HSE06 hybrid DFT gives the MgRh2Ni (100) surface in I-4m2 (3.7 Å film) a DOS within ~0.2 eV of E_F of 0.436 states/eV per atom.
r2SCAN meta-GGA predicts that the (100) surface of RuRh3 in I4/mmm (3.8 Å film) has a DOS within ~0.2 eV of E_F of 1.665 states/eV per atom.
HSE06 hybrid DFT predicts that a Pt substitutional on Pd (Pt_Pd) in CsCl-type PdAl (1 in 16) has an energy of substitution of -0.2 eV.
HSE06 hybrid DFT gives the (100) surface of Nb2WMo4 in Fmm2 (7.9 Å film) a DOS within ~0.2 eV of E_F of 0.634 states/eV per atom.
r2SCAN meta-GGA predicts that strontium titanate in R3m (remark: doubtful) has a m_h* (harmonic average over directions) of 1.173 m₀.
PET-MAD-S 1.6 (machine-learned potential) predicts that BaIrP in Cmce (remark: without LO-TO splitting) has a highest Γ-point phonon frequency of 543 cm^-1.
r2SCAN+rVV10 gives a Pd substitutional on Cu (Pd_Cu) (site 1 of 3) in Co6NiCu3 in P3m1 (16.7% Pd) a DOS within ~0.4 eV of E_F of 0.726 states/eV per atom, a spin polarization near the Fermi level of -61.25 %, a total spin moment per cell of 23.18 Bohr magnetons and a largest atomic spin magnetic moment of 1.976 Bohr magnetons.
r2SCAN+SOC predicts that the Ti4Ru (11-20) surface in R-3m (6.6 Å film) (remark: doubtful: it includes the strain energy of another functional's geometry) has a specific surface energy of 2.3 J m-2.
DFT-LDA gives the Ba2PtCuZn6 (11-20) surface in R-3m (9.9 Å film) a DOS within ~0.2 eV of E_F of 0.456 states/eV per atom.
SOGGA gives Pd2BiTe3 in P-3m1 a DOS within ~0.4 eV of E_F of 0.470 states/eV per atom.
MACE-MPA-0 (machine-learned potential) gives Ni substituting for Co in NpCo2 in Fd-3m (1 in 16) an energy of substitution of -0.1 eV.
DFT (PBEsol) gives neutral Ta on the Ti site (Ta_Ti) (site 4 of 4) in Ti4TaRu3Cu2 in Cm (30-atom cell, from the pure elements) a defect formation energy of 0.7 eV.